{"formula": "layered hexagonal (held flat) AlN with Sc on 8.33% of the cation sites", "case": "stress-free, one quasi-random Al44Sc4N48 cell", "xc": "DFT (LDA)", "remark": "not checked against measurements", "energy difference from the wurtzite phase, E − E_wurtzite [meV per formula unit]": 132.9}
{"formula": "Lu-substituted Al0.75Sc0.25N in the rocksalt structure (Lu cation-site fraction 4.17%)", "case": "stress-free, one quasi-random Al34Sc12Lu2N48 cell", "xc": "HSE06 on r2SCAN+rVV10 geometries", "remark": "the same calculation in r2SCAN+rVV10 missed its lab check", "energy difference from the wurtzite phase, E − E_wurtzite [meV per formula unit]": 179.3}
{"formula": "Y-doped zinc-blende Ga0.75Sc0.25N (16.7% of cations replaced)", "case": "stress-free, one quasi-random Ga28Sc12Y8N48 cell", "xc": "DFT (LDA)", "remark": "not checked against measurements", "energy difference from the wurtzite phase, E − E_wurtzite [meV per formula unit]": 74.0}
{"formula": "rock salt Al0.67Sc0.33N with Mg on 4.17% of the cation sites and O on 4.17% of the anion sites", "case": "stress-free, one quasi-random Al30Sc16Mg2N46O2 cell", "xc": "DFT (r2SCAN)", "remark": "the same calculation in r2SCAN+rVV10 missed its lab check", "energy difference from the wurtzite phase, E − E_wurtzite [meV per formula unit]": 136.9}
{"formula": "layered hexagonal (held flat) GaN with La on 16.7% of the cation sites", "case": "stress-free, one quasi-random Ga40La8N48 cell", "xc": "DFT (LDA)", "remark": "not checked against measurements", "energy difference from the wurtzite phase, E − E_wurtzite [meV per formula unit]": 391.8}
{"formula": "zinc blende AlN with Sc on 33.3% of the cation sites", "case": "stress-free, one quasi-random Al32Sc16N48 cell", "xc": "r2SCAN+rVV10", "remark": "not checked against measurements", "energy difference from the wurtzite phase, E − E_wurtzite [meV per formula unit]": 119.3}
{"formula": "zinc and tantalum co-doped AlN, hexagonal BN-like polymorph with planarity enforced, 16.7% and 8.33% of cation sites respectively", "case": "stress-free, one quasi-random Al36Zn8Ta4N48 cell", "xc": "r2SCAN+rVV10", "remark": "not checked against measurements", "energy difference from the wurtzite phase, E − E_wurtzite [meV per formula unit]": 203.4}
{"formula": "rock salt AlN with Si on 18.8% of the cation sites and compensating vacancies on 6.25% of the cation sites", "case": "stress-free, one quasi-random Al36Si9N48 cell", "xc": "HSE06 on r2SCAN+rVV10 geometries", "remark": "the same calculation in r2SCAN+rVV10 missed its lab check", "energy difference from the wurtzite phase, E − E_wurtzite [meV per formula unit]": 331.7}
{"formula": "Sc-substituted GaN in the rocksalt structure (Sc cation-site fraction 16.7%)", "case": "stress-free, one quasi-random Ga40Sc8N48 cell", "xc": "HSE06 on r2SCAN+rVV10 geometries", "remark": "the same calculation in r2SCAN+rVV10 missed its lab check", "energy difference from the wurtzite phase, E − E_wurtzite [meV per formula unit]": 658.9}
{"formula": "cubic (B1) Al0.67Sc0.33N with 4.17% cation-site Ti and 4.17% anion-site C substitution", "case": "stress-free, one quasi-random Al30Sc16Ti2C2N46 cell", "xc": "HSE06 on r2SCAN+rVV10 geometries", "remark": "the same calculation in r2SCAN+rVV10 missed its lab check", "energy difference from the wurtzite phase, E − E_wurtzite [meV per formula unit]": 101.3}
{"formula": "zinc blende GaN with Mg on 12.5% of the cation sites and Zr on 12.5% of the cation sites", "case": "stress-free, one quasi-random Ga36Mg6Zr6N48 cell", "xc": "DFT-PBEsol", "remark": "not checked against measurements", "energy difference from the wurtzite phase, E − E_wurtzite [meV per formula unit]": 16.4}
{"formula": "zinc and molybdenum co-doped AlN, hexagonal BN-like polymorph with planarity enforced, 6.25% and 2.08% of cation sites respectively", "case": "stress-free, one quasi-random Al44Zn3MoN48 cell", "xc": "DFT (r2SCAN)", "remark": "not checked against measurements", "energy difference from the wurtzite phase, E − E_wurtzite [meV per formula unit]": 215.8}
{"formula": "Y-doped layered hexagonal GaN (8.33% of cation sites, layers held flat)", "case": "stress-free, one quasi-random Ga44Y4N48 cell", "xc": "HSE06 on r2SCAN+rVV10 geometries", "remark": "not checked against measurements", "energy difference from the wurtzite phase, E − E_wurtzite [meV per formula unit]": 417.6}
{"formula": "Al0.75Sc0.25N in the NaCl (B1) structure with 18.8% silicon on the metal sites and compensating metal vacancies on 6.25% of them", "case": "stress-free, one quasi-random Al24Sc12Si9N48 cell", "xc": "r2SCAN+rVV10", "remark": "this method missed its lab check", "energy difference from the wurtzite phase, E − E_wurtzite [meV per formula unit]": 210.1}
{"formula": "(Zn, Si)-codoped GaN in the rocksalt structure (8.33% and 8.33% of cation sites, respectively)", "case": "stress-free, one quasi-random Ga40Zn4Si4N48 cell", "xc": "HSE06 on r2SCAN+rVV10 geometries", "remark": "the same calculation in r2SCAN+rVV10 missed its lab check", "energy difference from the wurtzite phase, E − E_wurtzite [meV per formula unit]": 894.7}
{"formula": "Lu-doped layered hexagonal GaN (50% of cation sites, layers held flat)", "case": "stress-free, one quasi-random Ga24Lu24N48 cell", "xc": "DFT-PBEsol", "remark": "not checked against measurements", "energy difference from the wurtzite phase, E − E_wurtzite [meV per formula unit]": 115.3}
{"formula": "Gd-doped zinc-blende Ga0.75Sc0.25N (8.33% of cations replaced)", "case": "stress-free, one quasi-random Ga32Sc12Gd4N48 cell", "xc": "DFT (LDA)", "remark": "not checked against measurements", "energy difference from the wurtzite phase, E − E_wurtzite [meV per formula unit]": 63.2}
{"formula": "rock salt GaN with Ge on 12.5% of the cation sites and compensating vacancies on 4.17% of the cation sites", "case": "stress-free, one quasi-random Ga40Ge6N48 cell", "xc": "DFT-PBEsol", "remark": "the same calculation in r2SCAN+rVV10 missed its lab check", "energy difference from the wurtzite phase, E − E_wurtzite [meV per formula unit]": 728.3}
{"formula": "B-doped zinc-blende AlN (16.7% of cations replaced)", "case": "stress-free, one quasi-random Al40B8N48 cell", "xc": "HSE06 on r2SCAN+rVV10 geometries", "remark": "not checked against measurements", "energy difference from the wurtzite phase, E − E_wurtzite [meV per formula unit]": 73.7}
{"formula": "sphalerite-type AlN with Li and Ti occupying 4.17% and 8.33% of the cation sublattice, respectively", "case": "stress-free, one quasi-random Al42Ti4Li2N48 cell", "xc": "DFT-PBEsol", "remark": "not checked against measurements", "energy difference from the wurtzite phase, E − E_wurtzite [meV per formula unit]": 77.4}
{"formula": "rock salt GaN with Zn on 12.5% of the cation sites and Si on 12.5% of the cation sites", "case": "stress-free, one quasi-random Ga36Zn6Si6N48 cell", "xc": "r2SCAN+rVV10", "remark": "this method missed its lab check", "energy difference from the wurtzite phase, E − E_wurtzite [meV per formula unit]": 828.2}
{"formula": "Ga-substituted AlN in the rocksalt structure (Ga cation-site fraction 50%)", "case": "stress-free, one quasi-random Al24Ga24N48 cell", "xc": "DFT (r2SCAN)", "remark": "the same calculation in r2SCAN+rVV10 missed its lab check", "energy difference from the wurtzite phase, E − E_wurtzite [meV per formula unit]": 691.3}
{"formula": "layered hexagonal (held flat) GaN with Zn on 12.5% of the cation sites and compensating vacancies on 4.17% of the N sites", "case": "stress-free, one quasi-random Ga42Zn6N46 cell", "xc": "DFT (r2SCAN)", "remark": "not checked against measurements", "energy difference from the wurtzite phase, E − E_wurtzite [meV per formula unit]": 420.1}
{"formula": "La-doped zinc-blende AlN (25% of cations replaced)", "case": "stress-free, one quasi-random Al36La12N48 cell", "xc": "DFT (LDA)", "remark": "not checked against measurements", "energy difference from the wurtzite phase, E − E_wurtzite [meV per formula unit]": 98.4}
{"formula": "zinc blende Al0.83Sc0.17N with Ga on 16.7% of the cation sites", "case": "stress-free, one quasi-random Al32Sc8Ga8N48 cell", "xc": "DFT-PBEsol", "remark": "not checked against measurements", "energy difference from the wurtzite phase, E − E_wurtzite [meV per formula unit]": 60.9}
{"formula": "Cr-doped zinc-blende AlN (16.7% of cations replaced)", "case": "stress-free, one quasi-random Al40Cr8N48 cell", "xc": "DFT (LDA)", "remark": "not checked against measurements", "energy difference from the wurtzite phase, E − E_wurtzite [meV per formula unit]": -7.1}
{"formula": "Gd-doped zinc-blende Al0.83Sc0.17N (4.17% of cations replaced)", "case": "stress-free, one quasi-random Al38Sc8Gd2N48 cell", "xc": "HSE06 on r2SCAN+rVV10 geometries", "remark": "not checked against measurements", "energy difference from the wurtzite phase, E − E_wurtzite [meV per formula unit]": 85.4}
{"formula": "In-substituted AlN in the rocksalt structure (In cation-site fraction 50%)", "case": "stress-free, one quasi-random Al24In24N48 cell", "xc": "DFT-PBEsol", "remark": "the same calculation in r2SCAN+rVV10 missed its lab check", "energy difference from the wurtzite phase, E − E_wurtzite [meV per formula unit]": 485.5}
{"formula": "zinc and hafnium co-doped GaN, hexagonal BN-like polymorph with planarity enforced, 4.17% and 4.17% of cation sites respectively", "case": "stress-free, one quasi-random Ga44Zn2Hf2N48 cell", "xc": "DFT (LDA)", "remark": "not checked against measurements", "energy difference from the wurtzite phase, E − E_wurtzite [meV per formula unit]": 424.5}
{"formula": "AlN:Ca,O (layered hexagonal, planarity enforced, Ca = 4.17% of cations, O = 4.17% of anions)", "case": "stress-free, one quasi-random Al46Ca2N46O2 cell", "xc": "DFT-PBEsol", "remark": "not checked against measurements", "energy difference from the wurtzite phase, E − E_wurtzite [meV per formula unit]": 176.8}
{"formula": "layered hexagonal (held flat) Al0.67Sc0.33N with Gd on 12.5% of the cation sites", "case": "stress-free, one quasi-random Al26Sc16Gd6N48 cell", "xc": "DFT-PBEsol", "remark": "not checked against measurements", "energy difference from the wurtzite phase, E − E_wurtzite [meV per formula unit]": 78.1}
{"formula": "B-substituted Ga0.75Sc0.25N in the rocksalt structure (B cation-site fraction 12.5%)", "case": "stress-free, one quasi-random Ga30Sc12B6N48 cell", "xc": "DFT (r2SCAN)", "remark": "the same calculation in r2SCAN+rVV10 missed its lab check", "energy difference from the wurtzite phase, E − E_wurtzite [meV per formula unit]": 451.8}